optB86b-vdW on r2SCAN geometries predicts that vacancy-assisted Ge migration in NbB$_2$ (niobium boride) (P6/mmm) (on the Nb sublattice, in a pair with one Nb vacancy) (remark: the same calculation in r2SCAN missed its lab check; an upper bound) has an activation energy for diffusion with a frozen-in vacancy concentration of 4.26 eV.
r²SCAN predicts that vacancy-assisted Ta migration in MoN (molybdenum nitride) (Pnma) (substituting for Mo, with an Mo vacancy partner, cell setting b < c < a) (remark: this method missed its lab check; the perfect host can distort, which makes this less sure; a lower path may be missing) has an activation energy for diffusion with a frozen-in vacancy concentration of 2.64 eV.
RPBE on r2SCAN geometries gives vacancy-assisted Cd migration in VN (vanadium nitride) (P$\bar{6}$m2) (substituting for V, as a complex with a vacant V site) (remark: the same calculation in r2SCAN missed its lab check; a structure wasn't relaxed in its final electronic state) an activation energy for diffusion with a frozen-in vacancy concentration of 1.90 eV.
RPBE on r2SCAN geometries gives vacancy-assisted Re migration in Ni-Al compound Ni$_2$Al$_3$ (P$\bar{3}$m1) (on the Al sublattice, in a pair with one Al vacancy) (remark: the same calculation in r2SCAN missed its lab check) an activation energy for diffusion with a frozen-in vacancy concentration of 1.04 eV.